compound	theory	remark	result
orthorhombic La₂TiO₅ (001)/InSe (0001) [P6₃/mmc]	r2SCAN+rVV10	-	work of separation per unit area 0.211 J/m^2; closest atomic contact across the interface 3.25 angstrom; interfacial dipole shift -0.547 eV
Fm-3m NbN(100) on P41212 TeO2(101)	r2SCAN+rVV10	-	closest atomic contact across the interface 1.78 angstrom; interfacial dipole shift -0.855 eV
Cd (0001)–anti-anatase-structured Mo₂N (101) interface	r2SCAN+rVV10	-	interface separation energy 1.98 J/m^2; min(W_sep, 2γ_metal) 0.919 J/m^2; θ_c 0 °; interfacial distance 2.10 angstrom
fcc Ag (111)/rhombohedral KLaO₂ (0001)	r2SCAN+rVV10	-	closest atomic contact across the interface 3.44 angstrom; interfacial dipole shift 2.82 eV
rhombohedral Ca₂AsI (0001)/Ruddlesden-Popper Ba₂ZrS₄ (101)	r2SCAN+rVV10	-	work of separation per unit area 0.566 J/m^2; closest atomic contact across the interface 2.81 angstrom; interfacial dipole shift 0.795 eV
Fm-3m K2O(111) on P-3m1 SnSe2(0001)	r2SCAN+rVV10 with HSE06 band edges	-	VBO (K₂O relative to SnSe₂) 0.444 eV; CBO (K₂O relative to SnSe₂) 2.39 eV
TiN (110)/HfSe₂ monolayer	r2SCAN+rVV10 with HSE06 band edges	this method failed a lab check: a barrier's change between two contacts, against spectra	n-SBH 0.147 eV; p-SBH 0.989 eV
tetragonal CuGaTe₂ (110) covered by cubic LaS (100)	r2SCAN+rVV10 with HSE06 band edges	this method failed a lab check: a barrier's change between two metals on one substrate	n-SBH 0.529 eV; p-SBH 0.671 eV
ZrSiS/SnO monolayer	r2SCAN+rVV10	-	ideal work of separation (unrelaxed) 0.250 J/m^2; interlayer distance 3.38 angstrom; work function Φ of the contact 4.81 eV; vacuum-level shift ΔE_vac upon sheet adsorption -0.133 eV
β-Mo₂N (001)/L12 NbIr₃ (100)	r2SCAN+rVV10	-	work of separation per unit area 4.60 J/m^2; closest atomic contact across the interface 2.20 angstrom; work function of Mo₂N minus that of NbIr₃ -1.34 eV
cubic CdSe (100)/tetragonal PrOI (001) junction	r2SCAN+rVV10 with HSE06 band edges	4f levels left out	VBO (CdSe relative to PrOI) 1.26 eV; CBO (CdSe relative to PrOI) -1.67 eV
cubic Sr₃SnO (100)/orthorhombic Cd₂GeAs₄ (001)	r2SCAN+rVV10	-	closest atomic contact across the interface 3.13 angstrom; interfacial dipole shift -1.44 eV
cubic HfO₂ (111) covered by orthorhombic NiSi (111)	r2SCAN+rVV10 with HSE06 band edges	this method failed a lab check: a barrier's change between two metals on one substrate	n-SBH 1.59 eV; p-SBH 3.85 eV
hexagonal Li₃P (0001)/hexagonal MoTe₂ (0001) junction	r2SCAN+rVV10 with HSE06 band edges	-	VBO (Li₃P relative to MoTe₂) 0.733 eV; CBO (Li₃P relative to MoTe₂) 0.809 eV
Fm-3m Pt(111) on Imm2 SrSi6N8(100)	r2SCAN+rVV10 with HSE06 band edges	this method failed a lab check: a barrier's change between two metals on one substrate	n-SBH 2.41 eV; p-SBH 2.03 eV
rhombohedral Th₃N₄ (0001)/tetragonal SnO₂ (100) junction	r2SCAN+rVV10 with HSE06 band edges	-	VBO (Th₃N₄ relative to SnO₂) 2.73 eV; CBO (Th₃N₄ relative to SnO₂) 2.11 eV